First-principles data

According to r2SCAN with HSE06's shift, amorphous 71ZrO2·29Nb2O5 (remark: a learned potential made the glass) has a computed Tauc gap of 4.34 eV and a refractive index at 633 nm of 2.210.
At the r2SCAN+rVV10 level, amorphous Ge47Si23Se30 (remark: a learned potential made the glass) shows a density of 4.330 g/cm³, a Young's modulus of 56.7 GPa, a mean coordination of 3.40, a mean bond length of 2.419 Å and a formation energy of -0.0262 eV/atom.
At the r2SCAN+rVV10 level, amorphous 29.9Al2O3·37.7SiO2·32.5CaO (remark: a learned potential made the glass) shows a density of 2.848 g/cm³, a Young's modulus of 94.9 GPa, a mean coordination of the cations of 4.70, a mean bond length of 1.952 Å and a formation energy of -3.22 eV/atom.
According to r2SCAN with HSE06's shift, amorphous 88.9ZrO2·11.1Bi2O3 (remark: a learned potential made the glass) has a computed Tauc gap of 4.16 eV and a refractive index at 633 nm of 2.261.
At the r2SCAN level, amorphous Al0.405Si0.375Ta0.12Y0.1O1.315N0.329 (remark: a learned potential made the glass) shows a formation energy of -2.658 eV/atom.
At the r2SCAN level, amorphous 66.7SiO2·20B2O3·13.3K2O (remark: a learned potential made the glass) shows a static dielectric constant of 4.93.
According to r2SCAN with HSE06's shift, amorphous Ga20Ge35Sb15Te30 (remark: a learned potential made the glass) has a refractive index at 1550 nm of 4.564.
At the r2SCAN level, amorphous Cu36Zr33B31 (remark: a learned potential made the glass) shows a density of 6.895 g/cm³, a mean coordination of 11.0, a mean bond length of 2.638 Å and a formation energy of -0.245 eV/atom.
At the r2SCAN level, amorphous Co70Fe15P15 (remark: a learned potential made the glass) shows a density of 8.099 g/cm³, a mean coordination of 12.2, a mean bond length of 2.505 Å and a formation energy of -0.0635 eV/atom.
According to r2SCAN, amorphous 63SiO2·14.4Al2O3·14.4Li2O·8.2B2O3 (remark: a learned potential made the glass) has a static dielectric constant of 5.39.
According to r2SCAN+rVV10, amorphous 88.3HfO2·11.7Lu2O3 (remark: a learned potential made the glass) has a density of 9.338 g/cm³, a Young's modulus of 136 GPa, a mean coordination of the cations of 6.34, a mean bond length of 2.131 Å and a formation energy of -3.74 eV/atom.
At the HSE06 level, amorphous As24Ge11.5Ga10Te34.9Se19.6 (remark: a learned potential made the glass) shows a computed gap without tail states of 1.60 eV.